Within MGGAC, the (001) surface of Ag8In2Sn (C2/m) (12.7 Å film) is found to have a density of states within about 0.2 eV of the Fermi level of 0.334 states/eV per atom. Within HSE06, a (010) slab of InGa2As2Sb (Cm) (slab thickness = 8.4 Å) is found to have an electron affinity of 3.68 eV. Neutral Ti on the Co site (site 2 of 2) in TiCo4Al5 (P4/mmm) (40-atom supercell) was studied in r2SCAN, where its density of states within about 0.4 eV of the Fermi level equals 0.568 states/eV per atom. Neutral Co on the Ag site in CoAgCu6 (P4/mmm) (32-atom supercell) was studied in r2SCAN, where its mean outward shift of the defect site's first shell of neighbours equals -0.058 Å and its largest shift of a host atom equals 0.068 Å.